Calculated properties

r2SCAN meta-GGA predicts that HgKO₉P₃ [P2₁2₁2₁] has a formation energy of -2.1 eV/atom.
r2SCAN meta-GGA predicts that Li3AsSe4 [Pmn21] has a formation energy of -0.8 eV/atom.
r²SCAN+U gives Cl₆CsK₂Pu [R3] a formation energy of -2.3 eV/atom.
r2SCAN meta-GGA predicts that Al₂GeO₆Sr [C2/c] has a formation energy of -2.9 eV/atom.
r2SCAN meta-GGA gives Ta3W3B4 [Amm2] a formation energy of -0.6 eV/atom.
r2SCAN meta-GGA gives As₃Ca₂Ni₄Pt [P-4m2] a formation energy of -0.6 eV/atom.
r²SCAN+rVV10 predicts that BiGeTe₂Y₄ [P2/m] has a formation energy of -1.4 eV/atom.
r2SCAN meta-GGA gives Be₃Cs₂S₄ [Ibam] a formation energy of -1.3 eV/atom.
r2SCAN meta-GGA gives ordered Mg₂In₀.₅Ga₂.₅ [P4/mmm] a formation energy of -0.1 eV/atom.
r2SCAN meta-GGA gives IrSi₂Zr₂ [Immm] a formation energy of -1.1 eV/atom.
r2SCAN meta-GGA gives CeNi2Sn2 [P4/nmm] a formation energy of -0.5 eV/atom.
r2SCAN meta-GGA gives AlF₆RbSr [Imma] a formation energy of -3.8 eV/atom.
r²SCAN+rVV10 gives In₂LaSb₄Sr₂ [C2/m] a formation energy of -0.9 eV/atom.
r2SCAN meta-GGA gives Am2(CO3)2(C2O4)·2H2O [Amm2] a formation energy of -1.8 eV/atom.
r²SCAN+U gives Cl₆In₂PuTl [P2₁/c] a formation energy of -1.6 eV/atom.
r2SCAN meta-GGA predicts that Ag₄Au₅Ge [P4/mmm] has a formation energy of 0.0 eV/atom.
r2SCAN meta-GGA gives Ba₁₁O₂₄Os₄ [I4₁/a] a formation energy of -2.4 eV/atom.
r2SCAN meta-GGA gives Y2IrPdGa4 [Amm2] a formation energy of -0.8 eV/atom.
r2SCAN meta-GGA predicts that GeHRuY [P4/nmm] has a formation energy of -0.7 eV/atom.
r2SCAN meta-GGA predicts that CsH₅O₈P₂ [P2₁/c] has a formation energy of -1.8 eV/atom.
r²SCAN+rVV10 predicts that ordered Hf₀.₅Zr₀.₅S₂ [C2/m] has a formation energy of -1.8 eV/atom.
r²SCAN+rVV10 predicts that C₁₄H₁₆N₂O₆Zn [P2₁/c] has a formation energy of -0.4 eV/atom.
r2SCAN meta-GGA gives Ba₃I₂O₅W [Cmcm] a formation energy of -2.7 eV/atom.
r²SCAN+rVV10 predicts that C₁₄H₂₂N₂Sn [Cmcm] has a formation energy of -0.1 eV/atom.